Simulation summary

With DFT-PBEsol, we obtain for a (100)-oriented Co1 Cu5 Ni4 surface [C2/m] (18.6 Å film) a surface energy of 2.3 J/m².
Calculations on the point defect Rh_Co in Ca1 Co1 Si1 [P4/nmm] (1 in 8) with mBEEF yield an electronic DOS in a window of about ±0.4 eV centered on the Fermi energy of 0.501 states/eV per atom.
Calculations on a neutral Al-on-Ti antisite (site 1 of 2) in Ti4AlAsN2 [P-6m2] (32-atom cell, from the pure elements) with SG4 (remark: doubtful: it includes the strain energy of another functional's geometry) yield an E_f of 2.7 eV.
Calculations on a (10-10)-oriented Ge2 Ni3 Si1 Ti3 surface [P-62m] (21.3 Å film) with DFT-HSE06 yield an electronic DOS in a window of about ±0.2 eV centered on the Fermi energy of 0.392 states/eV per atom.
Calculations on the point defect Pb_In in As3 Ga5 In1 P3 [P3m1] (1 in 4) with BEEF-vdW (remark: doubtful: it includes the strain energy of another functional's geometry) yield a ΔE_sub of 1.3 eV.
With DFT-PBEsol, we obtain for the (11-20) surface of CaScCu2Ge2 [P-3m1] (8.4 Å film) a work function φ of 3.9 eV.
With DFT-r2SCAN, we obtain for the neutral point defect v_As (site 3 of 3) in As3 Ga2 In4 Sb3 [Pm] (24-atom cell, from the pure elements) an E_f of 2.7 eV.
With PBEsol+DMFT, we obtain for the neutral point defect Y_i in Ge2 Mn2 Y1 [I4/mmm] (25-atom cell) a maximum PM-phase persistent d-shell moment of 2.880 Bohr magnetons and a largest unscreened (instantaneous) d-shell local moment of 3.219 Bohr magnetons.
With DFT-PBEsol, we obtain for a (111)-oriented L12 Fe3Ni surface (4.0 Å film) an electronic DOS in a window of about ±0.2 eV centered on the Fermi energy of 1.150 states/eV per atom, a spin polarisation near the Fermi level of -71.70 % and a largest single-site spin moment (m_max) of 2.684 Bohr magnetons.
With rVV10, we obtain for the neutral point defect v_Se (site 1 of 3) in Mo1 Se3 Te1 W1 [P-6m2] (48-atom cell, from the pure elements) an E_f of 3.0 eV.
Calculations on a Cu dopant on a B site in zinc-blende boron phosphide [F-43m, no. 216] (6.25% Cu doping) with SOGGA (remark: doubtful) yield a total magnetic moment per cell of 0.402 Bohr magnetons and a largest single-site spin moment (m_max) of 0.068 Bohr magnetons.
With HLE17, we obtain for the point defect Ti_Mo in Al1 Mo4 S8 [F-43m] (1 in 8) an electronic DOS in a window of about ±0.4 eV centered on the Fermi energy of 0.321 states/eV per atom, a spin polarisation near the Fermi level of 2.43 %, a total magnetic moment per cell of 3.762 Bohr magnetons and a largest single-site spin moment (m_max) of 0.839 Bohr magnetons.
Calculations on the point defect Nb_Ta in Mn1 Pd6 Ta1 [P4/mmm] (1 in 4) with DFT-r2SCAN yield an electronic DOS in a window of about ±0.4 eV centered on the Fermi energy of 0.403 states/eV per atom, a spin polarisation near the Fermi level of 11.26 %, a total magnetic moment per cell of 18.58 Bohr magnetons and a largest single-site spin moment (m_max) of 4.369 Bohr magnetons.
Calculations on a neutral Ta vacancy (site 2 of 3) in HfTa5W6 [C2/m] (24-atom cell) with DFT-r2SCAN yield an average nearest-neighbor outward relaxation at the defect site of -0.083 angstrom and a largest displacement magnitude among host-lattice atoms of 0.094 angstrom.
With sX-LDA, we obtain for a (001)-oriented Br1 O4 Tl1 surface [Pnma] (7.6 Å film) a computed Eg^dir of 4.927 eV.
Calculations on Ru substituting for Sc (site 2 of 2) in Sc2S3 [Fddd] (1 in 16) with HISS (remark: doubtful) yield a computed max. energy gap near EF of 2.167 eV. In experiments on undoped Sc2S3 (Fddd), the band gap is 2.8 eV.
Calculations on scheelite-type CaMoO4 [I41/a] with DFT-r2SCAN yield a bulk elastic modulus of 85 GPa. Experiment gives it a bulk modulus of 80.17 GPa (tetragonal, single crystal, 298 K, Hill average of single-crystal constants, adiabatic, ultrasonic pulse).
Calculations on Cu1 Ga2 Sc2 [C2/m] with DFT-HSE06 yield a computed energy gap of 0.0 eV.
With DFT-HSE06, we obtain for a (010)-oriented Cd1 Hg4 Se1 Te4 surface [Imm2] (9.1 Å film) an electron affinity of 4.2 eV.
Calculations on the point defect Si_In (site 2 of 2) in diindium pentatelluride [P1] (1 in 8) with SOGGA (remark: doubtful: it includes the strain energy of another functional's geometry) yield a ΔE_sub of 1.2 eV.
With DFT-r2SCAN, we obtain for the point defect Te_Ag in alpha-silver aluminate (14.3% Te) an a of 2.883 angstrom, a unit-cell parameter c of 18.65 angstrom, a ⟨dNN⟩ (dopant site, 2-fold coordination) of 2.163 angstrom and a change in average atomic volume of 1.757 %.
Calculations on a (001)-oriented tin dioxide surface [Fd-3m] (4.5 Å film) with DFT-r2SCAN yield an electron affinity of 4.8 eV. In experiments on SnO2 (P42/mnm), the electron affinity is 4.3 eV.
With DFT-HSE06, we obtain for P substituting for N (next to 3 Ga and 1 Mg) in MgGa2SnN4 [Pm] (1 in 16) an a of 5.393 angstrom, a lattice constant b of 3.340 angstrom, a unit-cell parameter c of 5.798 angstrom, a ⟨dNN⟩ (dopant site, 4-fold coordination) of 2.316 angstrom and a change in average atomic volume of 3.798 %.
Calculations on the neutral point defect Si_i in Au1 La1 Si3 Y1 [Fmmm] (24-atom cell) with DFT-r2SCAN yield a largest displacement magnitude among host-lattice atoms of 1.142 angstrom.
Calculations on the point defect Ge_N in Al2 N1 P1 [P-4m2] (1 in 8) with DFT (LDA) (remark: doubtful: it includes the strain energy of another functional's geometry) yield a ΔE_sub of 3.1 eV.
Calculations on the point defect Sb_Te (4-fold site) in K2 Te5 [C2/m] (1 in 20) with r2SCAN+D4 yield a ΔE_sub of 0.7 eV.
Calculations on the (100) surface of LaAuZn2In [I-4m2] (8.7 Å film) with DFT-r2SCAN yield a surface energy of 1.0 J/m².
With HISS, we obtain for the (11-20) surface of InGa3BP5 [R3m] (3.8 Å film) (remark: doubtful: it includes the strain energy of another functional's geometry) a surface energy of 0.5 J/m².
Calculations on HfSn3S5Se3 [Pm] with PET-MAD-S 1.6+D3(BJ) (machine-learned potential) yield a heat of formation of -0.8 eV/atom.
Calculations on a thin film exposing the (110) face of Ga1 O1 Sc3 (about 13 Å thick (on the ordered crystal's own axes)) with DFT-PBEsol yield a work function φ of 3.1 eV.
With DFT-PBEsol, we obtain for Al3 Ca1 Fe2 [Cmcm] an a of 9.719 angstrom, a lattice constant b of 8.065 angstrom and a unit-cell parameter c of 5.075 angstrom.
Calculations on an ultrathin sheet of ditungsten trinitride [P63/mmc] (2 layers) with r2SCAN+D3(BJ) yield a work function φ of 7.2 eV.